Simulation summary

Formula & Symmetry & Case & Theory & Remark & Result \\
\hline
polar o-Hf0.5Zr0.5O2 with 6.25% of the cations replaced by Ti & - & (001) film, -3% epitaxial strain, one Hf15Zr15Ti2O64 SQS supercell & DFT (r2SCAN) & not checked against measurements & unit-cell dimension a 5.107 Å; b 4.880 Å; c-axis lattice parameter 5.161 Å \\
monoclinic (P21/c) ZrO2 with Sc on 6.25% of the cation sites and compensating vacancies on 1.56% of the O sites & - & clamped to the polar phase's (001) plane at 0% biaxial strain, in its own lowest orientation, one quasi-random Zr30Sc2O63 cell & r²SCAN+rVV10 & - & Born effective charge Z* of Sc (average) 3.90 e; Born effective charge Z* of Zr (average) 5.27 e; Born effective charge Z* of O (average) -2.63 e \\
FeSi-type ruthenium monosilicide & - & Al at an interstitial site (Al_i) & hybrid DFT (HSE06) & an unsure finite-size correction; a lower state may be missing; a less sure level; this method missed its lab check on levels & ZPL position for electron capture by a center of charge +3 0.44 eV; Franck–Condon relaxation energy on electron trapping by the +3 charge state 0.07 eV; average phonon energy for electron capture in charge state +3 31 meV; lower limit on the Huang–Rhys factor for electron capture by a center of charge +3 2.2; classical CC-diagram barrier to nonradiative electron trapping by a defect of charge +3 0.51 eV; luminescence peak if a centre of charge +3 captures an electron radiatively 0.37 eV \\
Ru substituted at the Cu position in non-crystalline Cu50Ta50 & - & mean of the per-site values & RPBE on r²SCAN geometries & the same calculation in r2SCAN missed its lab check; a learned potential made the glass; only 2 sites gave a value; sites were chosen for an easy hop of the host's atom & Ea(vacancy hop) − Ea(Cu self-hop), from barrier difference minus vacancy binding 0.07 eV \\
bare RuAl(110) & - & C atom (bonded to O and Co) of intact adsorbed Co(CO)3(NO), coverage 1.00 per nm² & r²SCAN on r²SCAN+rVV10 geometries & at best metastable, as a reacted form is lower & ground-state q_Bader(C) 1.03 e; Q_Bader of C (final state, incl. core-hole charge) 0.39 e; adsorbate Bader electron gain in the core-hole state (overstates charge transfer) 0.95 \\
tetragonal (P42/nmc) Hf0.5Zr0.5O2 with Te on 12.5% of the cation sites & - & stress-free, one quasi-random Hf14Zr14Te4O64 cell & DFT (PBEsol) & the same calculation in r2SCAN+rVV10 missed its lab check; the tetragonal cell is distorted, and is tetragonal only on average & energy relative to the polar orthorhombic Pca2_1 phase 55.9 meV per formula unit \\
ordered Hf0.5Zr0.5O2 & No. 7 & complex formed by an O vacancy defect and a Zr vacancy defect (v_O–v_Zr), polar orthorhombic phase, Hf and Zr in alternate (001) planes, charge -3, spin 1/2, on the O site with 1 Hf and 2 Zr at a mean 2.11 Å, about C1 symmetry, nucleus: Hf with 7 O at 2.03 to 2.28 Å, 3.5 Å from the atom with the most spin & hybrid DFT (HSE06) & the isotropic part lacks core polarization & ¹⁷⁷Hf principal hyperfine coupling constant (smallest in magnitude) 25.4 MHz; ¹⁷⁷Hf principal hyperfine coupling constant (middle by magnitude) 26.5 MHz; largest-magnitude principal value of the ¹⁷⁷Hf hyperfine tensor 28.1 MHz \\
4H-SiC & P63mc & interstitial B, net spin 1 μB at charge +2 and 0 μB at charge +1 & HISS + one-dimensional multiphonon theory with HSE06 coupling & other routes probably dominate; such values missed their lab check badly, and real capture can be far faster & hole capture cross section by direct multiphonon emission at 300 K for the defect in charge state +1 1.6e-23 cm² \\
single-layer SnS with the SnS structure & - & zigzag lattice constant changed by +4%, armchair unchanged, internal coordinates relaxed from a polar input structure & HSE06 on r²SCAN+rVV10 geometries & not checked against measurements & calculated band gap 2.3 eV \\
tungsten disilicide & No. 139 & unsupported (110) film with a thickness of 2.27 nm, made, [1-10] transport, 10 ML slab, 300 K & RPBE on rescaled r²SCAN geometries & not checked against measurements & ballistic conductance per unit width 9.30 G₀/nm; ballistic electrical conductance divided by cross-section area 0.314 ×10¹⁵ S/m²; ratio of ballistic conductance per cross-sectional area to that of the bulk 2.36; CRTA conductivity divided by the bulk value at identical τ 1.20 \\
W lattice-matched in-plane to an Os(0001) substrate & - & θ = 1 ML & r²SCAN+rVV10 & - & Φ 5.47 eV; shortest distance between the first layer and substrate Os atoms 2.70 Å; Bader charge per atom in the first layer 0.26 e; unsigned Hirshfeld spin moment per atom in the outermost layer 0.00 μB; top-layer εd relative to EF 0.19 eV \\
gaseous NbCl4(NHMe)⁻ & - & doublet, anion of: tetrachloro(methylamido)niobium & ωB97X-D3(BJ) & - & q_Hirshfeld(Nb) 0.59 e; lowest net atomic charge on Cl from Hirshfeld population analysis -0.39 e; maximum Cl partial atomic charge (Hirshfeld) -0.32 e; Hirshfeld charge on the methylamido ligand -0.22 e; Hirshfeld spin population on the Nb atom 0.82; lowest Hirshfeld spin population among the chlorine atoms 0.01 \\
amorphous SiO2 with 4.1 OH/nm² & - & reaction [C5H15N2Si]* + Ru(tmm)(CO)3 → [C5H15N2Si]Ru(tmm)(CO)2* + CO (Ru(tmm)(CO)3 = tricarbonyl(trimethylenemethane)ruthenium) at a full inhibitor layer of tris(dimethylamino)(methyl)silane (bound by SiMe(NMe2)3 + H* → SiC5H15N2* + C2H7N; 1.4 per nm²), lateral cell area 1.45 nm², under 10 Pa of gas & transition-state theory on ωB97M-V//r²SCAN+rVV10 & not checked against measurements; an unconfirmed saddle; one patch of a glass that a learned potential made; the slab has a lower form; with estimated vibrations & log10 of the net rate per site in s⁻¹ at 150 °C, ignoring competing reactions -16.9; log10 of the net rate per site in s⁻¹ at 250 °C, ignoring competing reactions -14.0; log10 of the net rate per site in s⁻¹ at 350 °C, ignoring competing reactions -12.0 \\
free-standing 2H-WSe2 monolayer with Pt at the Se site & - & - & r²SCAN+rVV10 & - & favoured charge state q for EF in the middle of the gap 0.00 e \\
the reaction cyclo[CH2CH2CH2CHCHCH]* → chd* + H* on Si-terminated Mo3Si(110) & - & chd: 1,3-cyclohexadiene & optB88-vdW//rev-vdW-DF2 & the same calculation in rev-vdW-DF2 missed its lab check & barrier height from the adsorbed reactant to the transition state 1.20 eV \\
Cu(111): Zn(C2H5)(acac)* -> Zn(C2H5)* + acac* & - & acac: acetylacetonate & rev-vdW-DF2 & - & length of the breaking Zn-O bond in the transition state 2.46 Å; magnitude of the imaginary vibrational wavenumber at the saddle point, slab kept rigid 47 cm^-1; transition-state net Bader charge of the adsorbate -0.38 e; zero-point energy correction to the forward activation energy -0.01 eV \\
Sn on B's site beside Cl on N's site in free-standing monolayer h-BN & - & - & dielectric-dependent range-separated hybrid r²SCAN & - & favoured charge state q for EF in the middle of the gap 0.00 e; q_max (stable charge states) 1 e; lowest thermodynamically stable charge state -1 e \\
amorphous In-Ga-Zn-O (In:Ga:Zn = 1:1:2) & - & Zn atom (bonded to 4 O; 3.86 Å from the defect) at an O vacancy holding two H (charge 0; as two H on metals; the missing O was bonded to 2 In and 2 Zn; nearest metals Zn at 2.1 Å, Zn at 2.2 Å, In at 2.2 Å, In at 2.5 Å and Zn at 3.5 Å) & HSE06 on r²SCAN geometries & such values missed their lab check; a learned potential made the glass & ⁶⁷Zn NQCC (C_Q) 11.4 MHz \\
the reaction Ru(cyclo[C(CHCH3)CHCHCHCHCH])(CH2CHCHCH2)* → Ru(CH2CHCHCH2)* + cyclo[C(CHCH3)CHCHCHCHCH]* on Ru(10-11) & - & - & harmonic transition-state theory on r²SCAN+rVV10//rev-vdW-DF2 & the same calculation in rev-vdW-DF2 missed its lab check on barriers; no saddle, and the path may rise further & log10 kb (s⁻¹ per site, unit coverages) at 300 °C 8.4 \\
amorphous Si36O75H6 cell representing SiO2 with one OH per six silicon atoms & - & reaction Si-OH + H2O → Si-OH + H2O of one molecule with one Si-OH bond, at one 1.62 Å bond selected for low product energy, attacked Si coordinated by 4 O, leaving O by 1 H and 1 Si, Si–O–H angle 116° & r²SCAN+rVV10 & the glass is a bond-switching model; leaves out any barrier to the bond's final parting & ZPE of the transition state minus that of the free gas and the empty glass 0.03 eV \\
tantalum & No. 229 & substitutional Si (Si_Ta) & r²SCAN + defect scattering theory & - & specific residual resistivity (dilute limit) 5.41 μΩ cm per at.% \\
AlN(0001) with 3/4 ML NH2 and 1/4 ML NH3 on the top-layer Al atoms & - & reaction Ru(C6H6)(chd) → Ru(C6H6)* + chd (Ru(C6H6)(chd) = (benzene)(1,3-cyclohexadiene)ruthenium), lateral cell area 1.00 nm², under 10 Pa of gas & transition-state theory on HSE06-D3(BJ)//r²SCAN+rVV10 & r2SCAN+rVV10 missed its lab check on sticking probabilities; a lower path may exist; a spin crossing wasn't calculated; the path was followed in a higher electronic state; the polar slab has an unscreened field & Arrhenius activation energy for reaction from the adsorbed state (250 °C) 2.58 eV; log10 of the rate constant from the adsorbed state in s⁻¹ at 250 °C -10.3; log10 of the reverse rate constant in s⁻¹ at 250 °C 7.7; log10 of the reaction probability at 250 °C -22.2 \\
[Co(NH3)5(H2O)]²⁺ in aqueous solution & - & octahedral coordination, spin quartet & ωB97M-V/SMD//B3LYP-D4 with no outer waters & - & Wiberg index of the cobalt–ammine bond 0.19; Wiberg bond index for Co–O(aqua) 0.11 \\
reaction [Pb(C2H3N3)(H2O)5]²⁺ ⇌ [Pb(C2H2N3)(H2O)3]⁺ + 2 H2O + H⁺ in aqueous solution & - & ligand, in any protonation state: 1,2,4-triazole & PBE0-D3(BJ)/SMD//B3LYP-D4 with no outer waters and a literature proton hydration energy & the same calculation in ωB97M-V/SMD missed its lab check; the method's mean absolute error on like measurements is 4.1 log units & pKa (25 °C) 4.4 \\
TiO2 (rutile phase, 8-f.u. supercell, 1 Ti replaced with Te) & - & stress-free, space group C2/m, the ideal rutile cell's axes a ≤ b & DFT (LDA) & the same calculation in r2SCAN+rVV10 missed its lab check; functionals disagree on whether it's polar; the gap is narrow, which makes responses unsure; undoped rutile TiO2 comes out much too soft & soft-mode dielectric strength normalised to the sum over all polar phonons (E ∥ a) 0.52; relative contribution of the soft mode to the lattice dielectric constant along b 0.52; soft-mode share of the c-axis lattice permittivity 0.34 \\
H2S adsorbate on a clean MgO(100) substrate & - & coverage 0.71 per nm², reacted: split into SH (on Mg) and H (on O), 1 S-H bond opened & RPBE-D3//r²SCAN+rVV10 & not checked against measurements; other products may be lower & energy of reactive adsorption from the gas phase, negative for exothermic adsorption -0.62 eV \\
pair of neutral Co and Y atoms in vacuum & - & head-on approach along the lowest potential curve found, at the stated c.m. energy & scalar-relativistic CCSD(T) & not checked against measurements; less sure, as one determinant describes the pair poorly & classical turning point at 1 eV 1.596 Å; classical turning point at 3 eV 1.528 Å; classical turning point at 10 eV 1.392 Å; classical turning point at 30 eV 1.219 Å \\
hydrogenated amorphous silicon carbonitride (SiCN:H) with 39% H (modelled as Si36N22C28H54) & - & reaction Si-CH3 + H2S → Si-SH + CH4 of one molecule with one Si-CH3 bond, at one 1.87 Å bond picked for a low product, with the attacked Si bonded to 2 N and 2 C, and the leaving C to 3 H and 1 Si at angles of 109°, 110° and 114° to the bond & transition-state theory on r²SCAN+rVV10 & not checked against measurements; the glass is a bond-switching model; other bonds change too; may be several orders of magnitude too high; no tunnelling or back reaction & log10 rate coefficient (s⁻¹, molecule already at the bond, 25 °C) -19.1; log10 per-bond rate (s⁻¹, equilibrated with 1 bar of gas, 25 °C) -24.3 \\
Lu3Ni6Si2 & No. 229 & relaxed using the r2SCAN functional & LAK + Boltzmann transport with a constant mean free path & the same calculation in r2SCAN missed its lab check & Hall carrier density at 295 K from the absolute value of the average Hall coefficient 0.318 ×10²² cm⁻³; Hall-effect mobility at 295 K per nm of carrier mean free path 3.31 cm2/V·s \\
Al adatom on Al/Lu-terminated C15 Al2Lu(110) & - & bulk-truncated surface, most stable termination & PBEsol + transition-state theory with r²SCAN vibrations & the same calculation in r2SCAN missed its lab check on pure metals' adatoms; a lower path may exist; this ideal face wouldn't be stable in equilibrium & log10 of the defect diffusion coefficient in cm²/s at 300 °C perpendicular to [-110] -17.6 \\
CH3O(ads) layer on C49-TiSi2(021) (Si-term., a < c < b) & - & in-plane cell area 1.36 nm² & optB88-vdW//rev-vdW-DF2 & not checked against measurements; the surface itself rearranges; at best metastable in rev-vdW-DF2 & mean formation energy per adsorbate at 11.8 per nm², referenced to CH4(g), H2O(g) and H2(g) 0.29 eV \\
amorphous In-Ga-Zn-O (In:Ga:Zn = 1:3:6) & - & O atom (bonded to 2 Ga and 1 Zn; 3.79 Å from the defect) at an O vacancy (charge 0; the missing O was bonded to 1 In, 1 Ga and 1 Zn; nearest metals Ga at 1.7 Å, In at 1.8 Å, Zn at 2.5 Å, Zn at 3.3 Å and Zn at 3.5 Å) & DFT (r2SCAN) & such values missed their lab check; a learned potential made the glass & ¹⁷O quadrupolar coupling constant C_Q 5.23 MHz; EFG asymmetry parameter η 0.53 \\